Computed values

At the optPBE-vdW level, chloroform in P6₃ (at 3 gigapascals) shows a mean atomic volume of 18 Å³/atom.